DFT results

Crystal; Space group; System; Functional; Remark; Electron affinity [eV]; observed
HfTi2Si3C6; Cm; (010) surface, 4.8 Å film; PBEsol; -; 4.3; -
β-silicon nitride; -; (0001) slab, 7.3 Å thick film; HSE06@PBE; -; 3.4; Si3N4 (amorphous): electron affinity 2.1 eV
MgPbO3; R3c; (11-20) surface, 10.8 Å film; LDA; -; 6.5; -
rocksalt lead telluride; -; (001) slab, 6.4 Å thick film; vdW-DF-cx; -; 3.4; PbTe (Fm-3m): electron affinity 4.6 eV
TlMo₃Te₃; P6₃/m, #176; (0001) slab, 9.1 Å thick film; PBEsol; -; 4.4; -
3R-molybdenum disulfide; -; sheet, number of layers: 2; r2SCAN; doubtful; 4.3; MoS2 (P63/mmc): electron affinity 4 eV
Cd2AsI; P3m1; sheet, 3 layers; PBE+D3(BJ)+SOC; doubtful; 3.9; -
Cd₂AsCl; P3m1, #156; (112̄0) slab, 6.6 Å thick film; PBEsol; -; 4.3; -